Task: estimate the r2SCAN on HSE06 geometries result for the Ta-Zr pair (Ta_Hf–Zr_Hf) in o-HfO2 in Pca2_1 (charge -1, spin 1, about C1 symmetry, nucleus: Zr with 7 O at 2.06 to 2.32 Å, part of the defect, 3.34 Å from the atom with the most spin) (remark: the electron may be partly the host's own).
Answer: site spin magnetisation (Voronoi-cell integration) 0.069 electrons